We ran r²SCAN on polar Pca2₁ ZrO2 containing Na on 6.25% of cation sites together with compensating O-site vacancies on 4.69% of O sites (unstressed, one Zr30Na2O61 special quasi-random structure, single-domain, long axis labelled 1, positive 3 along the polarization relative to the fluorite parent phase) (remark: not checked against measurements) and found that its stiffness tensor element c11 is 315 GPa, its stiffness tensor element c22 is 338 GPa, its stiffness tensor element c33 is 348 GPa, its stiffness tensor element c23 is 117 GPa, its stiffness tensor element c13 is 98 GPa and its stiffness tensor element c12 is 122 GPa.
We ran DD-PBE0 on HSE06 geometries on the Al_Zr-F_i complex in baddeleyite (ZrO2) (charge -1, spin 1/2, about C1 symmetry, nucleus: Zr with 7 O at 2.09 to 2.29 Å and 1 F at 2.15 Å, 2.21 Å from the atom with the most spin) (remark: this charge is never the stable one) and found that its CQ(⁹¹Zr) is -27.3 MHz and its local spin population from Voronoi analysis is -0.014 electrons.
When the reaction HCOOH* → HCO* + OH* on Ru(0001) precovered with 2.9 CH2CHCH2 per nm² (1.02 nm² cell) is calculated with harmonic transition-state theory on optB88-vdW//rev-vdW-DF2 (remark: the same calculation in rev-vdW-DF2 missed its lab check on clean surfaces' barriers; any barrier to entering the layer is left out), the decadic logarithm of the reactive sticking coefficient at 300 °C in the absence of blocking by the layer is 0.0.
We ran r²SCAN on a Zn atom (bonded to 4 O; to 5 O without the defect; 2.47 Å from the defect) at an O vacancy holding two H (charge +2; as one H on metal and a hydroxyl; the missing O was bonded to 1 In and 2 Zn; nearest metals Zn at 1.7 Å, In at 2.1 Å, Zn at 2.5 Å, In at 3.4 Å and In at 3.5 Å) in amorphous In-Zn oxide (In:Zn = 2:1) (remark: such values missed their lab check; a learned potential made the glass; the sign means little, as η is near 1) and found that its ⁶⁷Zn C_Q is -26.1 MHz and its η (EFG) is 1.
We ran PBEsol on r²SCAN geometries on P substituted at the Ni position in non-crystalline Ni50Ta50 (site-averaged) (remark: not checked against measurements; a learned potential made the glass; only 2 sites gave a value) and found that its E_sub with μ_P and μ_Ni set to the bulk elements is -1.17 eV.
When SiH(CH3)3* → Si(CH3)3* + H* on Ir(111) precovered with 7.8 Si/nm² (surface cell area 1.03 nm²) is calculated with RPBE//rev-vdW-DF2 (remark: the reactant is unbound in this method, so this means little), the activation barrier relative to the adsorbed reactant is 0.36 eV.
When one O atom on free-standing graphene with a trivacancy is calculated with r²SCAN+rVV10 (remark: barely checked against measurements), the atomic binding energy at the strongest binding site (free-atom reference, exothermic positive) is 7.51 eV, the deepest-site binding energy relative to ½ O2 (negative if favourable) is -4.71 eV and the deepest-site energy referenced to an adatom on the defect-free sheet is -5.72 eV.
We ran PBE0-D3(BJ)//ωB97X-D3(BJ) on gaseous SbCl2(NiPr2) (name: dichloro(diisopropylamido)antimony) (remark: not checked against measurements) and found that its vertical ionization energy is 8.09 eV, its EA (adiabatic) is 1.40 eV and its anion vertical detachment energy is 3.05 eV.
When an O atom (bonded to 2 In and 2 Zn; 3.15 Å from the defect) at an O vacancy with one H 2.3 Å away (charge -1; as H on metal; the missing O was bonded to 2 In and 1 Zn; the metals nearest to the vacant site are In at 1.6 Å, In at 1.8 Å, Zn at 2.3 Å, Zn at 2.8 Å and Zn at 3.3 Å) in amorphous indium gallium zinc oxide with an atomic ratio of In:Ga:Zn = 2:1:2 is calculated with r²SCAN (remark: such values missed their lab check; a learned potential made the glass; metals trap two of the electrons, and in HSE06 such forms are almost never as stable as charge +1), the ¹⁷O NMR quadrupolar coupling parameter C_Q is 4.21 MHz and the η (EFG) is 0.55.
When the As_Ga-Te_As complex in ZB GaAs (charge 0, spin 1/2, about C3v symmetry, nucleus: Te with 3 Ga at 2.63 Å, part of the defect, 3.43 Å from the atom with the most spin) is calculated with PBEsol on HSE06 geometries (remark: the isotropic part lacks core polarization; in a test radical the isotropic part was over 25% off the all-electron value), the Fermi contact hyperfine coupling of ¹²⁵Te is -20.5 MHz and the anisotropic ¹²⁵Te hyperfine constant b (A∥ = a + 2b) is -16.7 MHz.
We ran ωB97M-V/SMD//B3LYP-D4 on the aqueous cleavage of the Si-O bond of Si(OSiH3)2F-OSiH3 (a cluster model of SiO2) by HO2⁻ (keeping its O-O bond) (3 further explicit waters, etchant at 1 mol/L, associative path) (remark: this method missed its lab check; the change with temperature is unreliable; another of the molecules may react from a side branch more easily) and found that its effective activation Gibbs energy at 80 °C (maximum rise above the lowest preceding minimum, reactants included) is 68.4 kJ mol⁻¹ and its log10 of the per-bond transition state theory rate in s⁻¹ at 80 °C in 1 M etchant is 2.8.
We ran r²SCAN with HSE06 band edges on Bi_Mg in Mg1 Se4 Zn3 (P-43m, cubic) (ordered alloy, chemical potentials referenced to the elemental phases) (remark: not checked against measurements) and found that its defect formation energy at mid-gap is 3.29 eV and its preferred defect charge q with the electron chemical potential at mid-gap is 1 e.